DFT results

Q: What does DFT-r2SCAN give for ZnAgCl3 (space group P-31m, no. 162)?
A: The density is 4.127 g cm⁻³, the mean nearest-neighbour (NN) spacing is 2.479 angstrom, the unit-cell edge length a is 6.518 angstrom, the cell parameter along the c axis is 6.116 angstrom and the mean distance d_avg of the 6 nearest atoms from the Zn site is 2.477 angstrom.

Q: What does DFT-r2SCAN give for Mn2HgSeTe2 (space group Cm, no. 8) (remark: not the ground state)?
A: The E_form is -0.52 eV atom⁻¹.

Task: estimate the rev-vdW-DF2 result for Hf3Zr2S6Se4 (space group P3m1, no. 156).
Answer: E_form -1.63 eV atom⁻¹

Q: What does DFT-r2SCAN give for RbTlBa2Cl6 (space group R3, no. 146)?
A: The electron band mass is 1.19 m_0.

Task: estimate the DFT (LDA) result for cubic Hf3N4 (space group I-43d) (remark: doubtful).
Answer: mean clamped-ion dielectric constant 10.94 and directionally averaged long-wavelength refractive index 3.308

Q: What does DFT-HSE06 give for K2PbGeBr6 (space group R3)?
A: The computed minimum direct band gap is 2.890 eV.

Task: estimate the PET-MAD-S 1.6 (machine-learned potential) result for SrYAgSe3 (space group C2/m, no. 12).
Answer: E_form -1.76 eV atom⁻¹

Q: What does DFT-PBEsol give for TaNb2Ga (space group P4/mmm)?
A: The C13 is 125.6 GPa, the C33 is 305.6 GPa, the C44 is 81.15 GPa, the direction-averaged Drude plasma frequency is 3.892 eV, the ab-plane unscreened plasma frequency is 3.636 eV and the intraband plasma frequency ω_p (E ∥ c) is 4.358 eV.

Task: estimate the DFT-HSE06 result for LaY5Sc2O12 (space group P1, no. 1).
Answer: ω_max(Γ) of the simulation cell 630.7 cm⁻¹ and formation energy referenced to the R-3 phases of Y3ScO6 and La3ScO6 8.384 meV/atom

Q: What does DFT-HSE06 give for ordered CdS0.4Se0.6 (space group R3m, no. 160)?
A: The unit-cell edge length a is 4.269 angstrom, the cell parameter along the c axis is 52.37 angstrom, the density is 5.202 g cm⁻³, the mean nearest-neighbour (NN) spacing is 2.598 angstrom, the min. Cd–1NN distance is 2.548 angstrom and the longest Cd–X distance (X = first-shell neighbor) is 2.661 angstrom.

Task: estimate the DFT-HSE06 result for Y3AuAg2 (space group P-3m1, no. 164).
Answer: C33 120.9 GPa, C44 30.50 GPa, ν_H 0.313, longitudinal sound speed in the polycrystalline material 3.846 km s⁻¹, polycrystalline transverse sound velocity 2.008 km s⁻¹ and θ_D from the mean sound velocity 232.5 K

Task: estimate the DFT-PBEsol result for HfNb2Si6 (space group C222, no. 21).
Answer: E_form -0.65 eV atom⁻¹